Within DFT (PBE), TaNiP (space group P-62m) is found to have a mass density of 11.42 g/cm3, a cohesion energy of 6.17 eV/atom and an electronic DOS g(EF) of 0.48 per eV per atom. Within DFT (r2SCAN), WCoSi (space group Imma) is found to have a mass density of 12.53 g/cm3, a cohesion energy of 6.13 eV/atom and an electronic DOS g(EF) of 0.462 per eV per atom. B19 MoIr (space group Pmma) was studied in DFT (r2SCAN), where its mass density equals 16.18 g/cm3, its E_compound − E_competing phases equals -72 meV atom⁻¹ and its electronic DOS g(EF) equals 0.65 per eV per atom. Within DFT (r2SCAN), RuOF2 (space group C2221) is found to have a mass density of 5.60 g/cm3, a cohesion energy of 4.35 eV/atom and an electronic DOS g(EF) of 0.144 per eV per atom. KBaAu3Sb2 (space group R-3m) was studied in r2SCAN+rVV10, where its mass density equals 7.98 g/cm3, its E_compound − E_competing phases equals 44 meV atom⁻¹ and its cohesion energy equals 3.49 eV/atom. Within r2SCAN+U, ZnNi2F9 (space group P1) is found to have a mass density of 4.41 g/cm3 and an E_compound − E_competing phases of 65 meV atom⁻¹. beryllia (space group Fm-3m) was studied in DFT (r2SCAN), where its mass density equals 3.51 g/cm3, its E_compound − E_competing phases equals 504 meV atom⁻¹ and its cohesion energy equals 5.79 eV/atom. In experiments on BeO (P63mc), the cohesive energy is 1175 kJ/mol (atomization energy of the solid, per formula unit). In experiments on BeO (alpha, hexagonal, P63mc), the density is 3 g/cm³. ThI3Cl (space group P41) was studied in r2SCAN+rVV10, where its mass density equals 5.97 g/cm3, its E_compound − E_competing phases equals 38 meV atom⁻¹ and its cohesion energy equals 4.06 eV/atom. Within DFT (r2SCAN), NiFeF6 (space group R-3) is found to have a mass density of 4.08 g/cm3, an E_compound − E_competing phases of 24 meV atom⁻¹ and a cohesion energy of 4.09 eV/atom. Within r2SCAN+U, BaNd2FeO5 (space group I4/mcm) is found to have a mass density of 6.93 g/cm3 and an E_compound − E_competing phases of 22 meV atom⁻¹. TaNbS (space group P4/nmm) was studied in r2SCAN+rVV10, where its mass density equals 10.03 g/cm3, its cohesion energy equals 6.85 eV/atom and its electronic DOS g(EF) equals 0.59 per eV per atom. Ni3SeO8 (space group R-3m) was studied in r2SCAN+rVV10, where its mass density equals 5.20 g/cm3, its E_compound − E_competing phases equals 107 meV atom⁻¹, its cohesion energy equals 4.18 eV/atom and its electronic DOS g(EF) equals 0.32 per eV per atom.